We ran r²SCAN on monoclinic Ag₃Au₄Al₂ in C2/m and found that its calculated Eg^SOC is 0.00 eV.